Calculated properties

| Crystal | Symmetry | Case | Theory | Remark | Result |
|---|---|---|---|---|---|
| aminated monoclinic HfO2(001), with 3.8 bridging NH2 and 3.8 bridging OH per nm² | - | band of the bend of OH bonded to two Hf (the lower in wavenumber of 2 such; 3 modes per cell) at the reacting site before the step N-H* + HfCl4 → N-HfCl3* + HCl, 1.1 nm² cell | r²SCAN+rVV10 | such values missed their lab check in r2SCAN+rVV10 | intensity-weighted mean harmonic frequency 847 cm-1; harmonic frequency with H replaced by D 618 cm-1 |
| SiCH3 adsorbed on Si-terminated HfSi(210) (axes b < c < a) | - | - | rev-vdW-DF2 | - | net atoms-in-molecules (AIM) charge of the adsorbate -0.39 e; ΔWF on adsorption, 1.07 nm² per adsorbate -0.24 eV; top harmonic vibrational frequency of the adsorbed species 3024 cm-1 |
| amorphous ternary oxide containing indium and zinc in a mole ratio of 2 to 1 | - | H atom (of a hydroxyl; nearest O at 0.971 and 2.13 Å; its O has In at 2.25 Å (which has 5 O), In at 2.29 Å (6 O), In at 2.32 Å (6 O)) at interstitial H (charge +1; as a hydroxyl; nearest metals Zn at 2.4 Å, In at 2.6 Å, Zn at 2.8 Å, In at 2.9 Å and In at 2.9 Å) | HSE06 on r²SCAN geometries | such values missed their lab check, which had only other elements; a learned potential made the glass | quadrupolar coupling C_Q(²H) 0.281 MHz; EFG asymmetry parameter η 0.08 |
| wurtzite GaN | P63mc | Cr on Ga's site, neutral, 3 unpaired electrons, averaged over directions | r²SCAN + T-matrix and Boltzmann transport | this method missed its lab check; leaves out scattering by the defect's spin or reorientation | critical defect concentration for a 10% drop in κL at room temperature 7.8e+18 cm⁻³; critical defect concentration for a 50% drop in κL at room temperature 1.2e+20 cm⁻³ |
| MeOH adsorbed on hydroxylated α-Al2O3(0001), with 5.1 terminal OH and 5.1 bridging OH per nm² | - | associative (non-dissociative) adsorption at 0.73 nm⁻² | rev-vdW-DF2//r²SCAN+rVV10 | not checked against measurements; a bond of the surface opens | energy of adsorption, negative when adsorption is favorable -0.98 eV |
| C on O's site with added H near the interface of amorphous HfO2 on amorphous In3GaZn2O8 | - | 0.5 Å into the amorphous In3GaZn2O8 from interface 1 | HISS | one site in one model; the glass itself may hold the carrier; the passivant doesn't stay bonded at the defect; the defect moves or rebonds away from this site; includes a wider rearrangement of the stack; the same calculation in HSE06 missed its lab check | +7/+3 CTL referenced to the VBM of amorphous In3GaZn2O8 2.94 eV |
| intermediate in the aqueous cleavage of the Si-C bond of SiF3-CH2Si(OH)3 (a cluster model of SiC or SiCO) by HF | - | 3 further explicit waters, etchant at 1 mol/L, associative path; at this point: adduct | B3LYP-D4/C-PCM | - | Si–C(leaving group) distance 1.869 angstrom |
| a single Na adatom on Pt(111) | - | - | PBEsol | the same calculation in r2SCAN+rVV10 missed its lab check on metal adatoms | Eb of the adatom relative to the free atom (negative = bound) -3.023 eV |
| O vacancy with added N near the GeO2/Ge(001) interface | - | d_int = 0.4 Å (in a-GeO2, from interface #1) | HISS | one site in one model; a metastable level in HSE06; the same calculation in HSE06 missed its lab check | (+1/0) charge transition level above the Ge VBM 0.19 eV; (0/-1) charge transition level above the Ge VBM 0.14 eV |
| silver interstitial close to the amorphous Al2O3/amorphous InGa3Zn2O8 interface | - | located 1.5 Å inside the amorphous InGa3Zn2O8 layer from interface 2, coordinated by 4 O at charge +3 and by 3 O + 1 Zn at charge +1 | TASK | one site in one model; the glass itself may hold the carrier; includes a wider rearrangement of the stack; the defect moves or rebonds away from this site; not converged with the cell's size | +3/+2 CTL referenced to the VBM of amorphous InGa3Zn2O8 0.00 eV |
| BN (boron nitride) | #194 | layered hexagonal, shear on the (0001) plane toward [2-1-10], all other stress components held at zero | r²SCAN+rVV10 | not checked against measurements | shear strain (engineering) at peak stress 10.5 % |
| (Al_WV_Se) pair in suspended monolayer 2H-WSe2 | - | - | rev-vdW-DF2 | not checked against measurements | formation energy when neutral (from fcc Al, bcc W and solid Se) 4.05 eV |
| substrate-free Hf0.5Zr0.5O2 film 5 cation layers thick, cut parallel to the (-111) plane of the monoclinic P21/c crystal | - | alternating Hf and Zr planes, 5 H2O adsorbed per 44 Å² cell on each surface | one-shot HSE06 on r²SCAN+rVV10 orbitals and geometries | not checked against measurements; some molecules are loosely bound and turn easily; sensitive to the arrangement of H; the k-mesh can miss a band edge | electron affinity (EA) on the lower-vacuum-level side 0.87 eV |
| single carbon adatom on a bare GaAs(110) surface | - | - | PBEsol | the same calculation in r2SCAN+rVV10 missed its lab check on barriers; the adatom is metastable, as it's lower once it enters or rearranges the surface; it may sink or react before it hops; assumes that the spin changes freely along the path | lowest hopping diffusion barrier 1.082 eV; hopping diffusion barrier E_hop along the next-easiest direction after the easiest 2.423 eV |
| C substituting for O, with H added, near the a-HfO2/a-InGaZnO4 interface | - | d_int = 1.0 Å (in a-InGaZnO4, from interface #2) | HSE06 | one site in one model; the passivant doesn't stay bonded at the defect | integrated spin density in charge state +7 0.00 Bohr magnetons |
| amorphous 4:1:1 indium-gallium-zinc oxide | - | O atom (bonded to 1 In, 1 Ga and 2 Zn; 2.78 Å from the defect) at interstitial H (charge -1; as H on metal; nearest metals Zn at 1.6 Å, In at 1.9 Å, Ga at 2.8 Å, In at 2.9 Å and Ga at 3.0 Å) | HSE06 on r²SCAN geometries | such values missed their lab check; a learned potential made the glass; usually not the lowest form at this charge; includes a lasting rearrangement of the glass | C_Q(¹⁷O) 2.63 MHz |